Computed values

1. bare TiN(100) versus amorphous Si3N4 with 4.3 NH2 and 4.3 NH per nm², initial uptake of RuO4 after the inhibitor pyridine (100 Pa; a full layer wherever it stays), precursor at 10 Pa: transition-state theory on optB88-vdW//r²SCAN+rVV10 (no better than guessing on published processes) (remark: r2SCAN+rVV10 missed its lab check on sticking probabilities; first steps on ideal surfaces, not a film's selectivity; one patch of a glass that a learned potential made; the limits are for a further step that takes 1 s or no time; the slab has a lower form; this approach missed its lab check on selectivity; uptake on TiN(100) may be too high) lower limit of log10 of the uptake rate on TiN(100) over that on Si3N4 (350 °C) 6.7, upper limit of log10 of the uptake rate on TiN(100) over that on Si3N4 (350 °C) 8.4